First-principles data

DFT (LDA) run on ReSTe in F-43m, point defect Ge_{Re}, 1/16 substitution (remark: doubtful: the moment doesn't fit the electron count, so bands are partly filled on this k-mesh) finished: net spin moment of the cell = 1.284 μB, largest spin moment on one atom = 0.290 μB
optPBE-vdW run on SiO2 in Im-3m, point defect B_{Si}, 1/8 substitution finished: net spin moment of the cell = 1 μB, largest spin moment on one atom = 0.188 μB
DFT-r2SCAN run on Fr4AuCl3 in Cmmm, neutral Cl vacancy (site 2 of 2), 32-atom cell finished: net spin moment of the cell = 1 μB, largest spin moment on one atom = 0.020 μB
DFT-r2SCAN run on CuInW2O8 in P2, point defect W_{i}⁰, 24-atom simulation cell finished: net spin moment of the cell = 2 μB
DFT-HSE06 run on WSTe, In substituting for W (6-fold site) in a sheet, 1 in 12 finished: net spin moment of the cell = 1 μB, largest spin moment on one atom = 0.328 μB
r2SCAN+D3(BJ) run on CsB3H3 in Fm-3m, point defect V_{H}⁰, 28-atom simulation cell finished: net spin moment of the cell = 1 μB, largest spin moment on one atom = 0.377 μB
DFT-PBEsol run on In2Ga2Al3N7 in R3m, point defect V_{Al}⁰ (site 1 of 3), 42-atom simulation cell finished: net spin moment of the cell = 3 μB, largest spin moment on one atom = 0.510 μB
DFT (LDA) run on NaYCoWO6 in P2_1, point defect Y_{Na}⁰, 40-atom simulation cell finished: net spin moment of the cell = 10 μB, largest spin moment on one atom = 2.276 μB